{"formula": "reaction Mo(PhEt)2(g) → Mo(s) + 2 PhEt(g)", "case": "PhEt: ethylbenzene", "xc": "rev-vdW-DF2", "remark": "this method missed its lab check, putting depositions too far uphill", "ΔE_elec of reaction [eV]": -1.35, "ΔG at 200 °C with each gas at 1 bar [eV]": -2.31, "ΔG at 300 °C with each gas at 1 bar [eV]": -2.52, "ΔG at 400 °C with each gas at 1 bar [eV]": -2.72}